Calculated properties

1. three-coordinated Si bonded to one Ge, one O and one Si near the interface of HfO2/SiO2 on Si0.75Ge0.25(001) biaxially strained to Si, 0.6 Å into the Si0.75Ge0.25 from interface 1, the upper (001) face of Si0.75Ge0.25 against SiO2, total charge 0, reaction: Si-H + H2S → Si-SH + H2: HSE06 hybrid DFT (remark: one path at one site in one model; the molecule starts bonded to another atom; an end point may not be fully relaxed; the reactants have a lower arrangement; the products have a lower arrangement; not checked against measurements) energy difference between final and initial states, E_f − Ei 1.18 eV
2. gaseous WO2(OEt)2, name: diethoxodioxotungsten: G0W0@ωB97X-D3(BJ)//ωB97X-D3(BJ) (remark: not checked against measurements) binding energy of occupied level 13, counted from the highest, with levels of like energy grouped 16.6 eV, binding energy of occupied level 14, counted from the highest, with levels of like energy grouped 16.7 eV, binding energy of occupied level 15, counted from the highest, with levels of like energy grouped 16.9 eV, binding energy of occupied level 16, counted from the highest, with levels of like energy grouped 21.0 eV, binding energy of occupied level 17, counted from the highest, with levels of like energy grouped 24.5 eV, binding energy of occupied level 18, counted from the highest, with levels of like energy grouped 27.8 eV
3. Ga-Zn-O in the amorphous phase (Ga:Zn at. ratio 1:1), Ga atom (neighbours O at 1.81, 1.91, 1.92, 2.02 and 2.02 Å; nearest metal Zn at 2.82 Å), defect-free, quenched sample 3: r2SCAN ΔSCF (remark: not checked against measurements; a learned potential made the glass) Ga 2p chemical shift in binding energy, referenced to the average of all Ga sites in the defect-free film -0.10 eV
4. interfacial La in the Cu(111)/Si3N4(0001) coincidence interface (beta polymorph of Si3N4), one solute atom per 0.50 nm², matched at 9:1 surface cells, rotated by 0°, Si3N4 strained by -0.3% and -0.3%: RPBE (remark: the same calculation in r2SCAN missed its lab check; an idealized interface, with no sites tried inside the Si3N4; the conductor would break within itself first; the fracture surfaces are metastable) ΔW_sep per solute atom (Rice-Wang), solute on the Cu fracture surface, negative for embrittlement -0.14 eV